Within r2SCAN shifted to the HSE06 gap, CaSiF6·2H2O (P21/c) is found to have a n(0) of 1.42, an ε∞ of 2.02, a n at 589 nm of 1.43, a zero-frequency electronic birefringence Δn(0) of 0.011, a birefringence (λ = 589 nm) of 0.011 and an Abbe's number of 120.

Within r2SCAN+U shifted to the HSE06 gap, YNi(SO4)(OH)3 (Pnma, No. 62) is found to have a n(0) of 1.69, an ε∞ of 2.87, a n at 589 nm of 1.71, a zero-frequency electronic birefringence Δn(0) of 0.018, a birefringence (λ = 589 nm) of 0.019 and an Abbe's number of 65.

Within r2SCAN+U shifted to the HSE06 gap, zirconium molybdenum oxide (Zr2MoO6) (P-1, No. 2) is found to have a n(0) of 2.39, an ε∞ of 5.72, a n at 589 nm of 2.58, a zero-frequency electronic birefringence Δn(0) of 0.301, a birefringence (λ = 589 nm) of 0.566 and a direct absorption edge (α = 1 μm⁻¹) of 1.80 eV.

Rb2NaUBr6 (P21/c) was studied in r2SCAN+U shifted to the HSE06 gap, where its n(0) equals 1.74, its ε∞ equals 3.04, its n at 589 nm equals 1.79, its zero-frequency electronic birefringence Δn(0) equals 0.004, its birefringence (λ = 589 nm) equals 0.004 and its Abbe's number equals 18.

thallium yttrium actinium sulfide (Tl3YAc2S6) (C2/m, No. 12) was studied in r2SCAN+rVV10 shifted to the HSE06 gap, where its n(0) equals 2.50, its ε∞ equals 6.27, its n at 589 nm equals 2.68, its zero-frequency electronic birefringence Δn(0) equals 0.025, its birefringence (λ = 589 nm) equals 0.038 and its direct absorption edge (α = 1 μm⁻¹) equals 3.22 eV.

lithium lanthanum tungstate (LiLaW2O8) (P-1, No. 2) was studied in r2SCAN shifted to the HSE06 gap, where its n(0) equals 2.04, its ε∞ equals 4.15, its n at 589 nm equals 2.08, its zero-frequency electronic birefringence Δn(0) equals 0.076, its birefringence (λ = 589 nm) equals 0.085 and its Abbe's number equals 31.

potassium strontium cadmium chloride (K3SrCd2Cl9) (P-3m1, No. 164) was studied in r2SCAN+rVV10 shifted to the HSE06 gap, where its n(0) equals 1.66, its ε∞ equals 2.74, its n at 589 nm equals 1.68, its zero-frequency electronic birefringence Δn(0) equals 0.006, its birefringence (λ = 589 nm) equals 0.006 and its Abbe's number equals 38.

Within r2SCAN+U shifted to the HSE06 gap, barium vanadium fluoride (Ba2VF8) (C2/m, No. 12) is found to have a n(0) of 1.57, an ε∞ of 2.48, a n at 589 nm of 1.59, a zero-frequency electronic birefringence Δn(0) of 0.027, a birefringence (λ = 589 nm) of 0.029 and an Abbe's number of 56.

barium beryllium chloride (BaBe2Cl6) (C2/c, No. 15) was studied in r2SCAN+rVV10 shifted to the HSE06 gap, where its n(0) equals 1.69, its ε∞ equals 2.85, its n at 589 nm equals 1.71, its zero-frequency electronic birefringence Δn(0) equals 0.023, its birefringence (λ = 589 nm) equals 0.025 and its Abbe's number equals 50.

NaPb2ScCl8 (P2/m) was studied in r2SCAN shifted to the HSE06 gap + SOC, where its n(0) equals 1.92, its ε∞ equals 3.69, its n at 589 nm equals 1.98, its zero-frequency electronic birefringence Δn(0) equals 0.014, its birefringence (λ = 589 nm) equals 0.012 and its Abbe's number equals 20.

Within r2SCAN shifted to the HSE06 gap, rubidium sodium technetium oxide (RbNaTcO4) (I-4, No. 82) is found to have a n(0) of 1.63, an ε∞ of 2.66, a n at 589 nm of 1.64, a zero-frequency electronic birefringence Δn(0) of 0.004, a birefringence (λ = 589 nm) of 0.018 and a direct absorption edge (α = 1 μm⁻¹) of 1.86 eV.

TaI2Br2 (Immm, No. 71) was studied in r2SCAN+rVV10 shifted to the HSE06 gap, where its n(0) equals 2.47, its ε∞ equals 6.12, its n at 589 nm equals 2.78, its zero-frequency electronic birefringence Δn(0) equals 0.207, its birefringence (λ = 589 nm) equals 0.303 and its direct absorption edge (α = 1 μm⁻¹) equals 2.41 eV.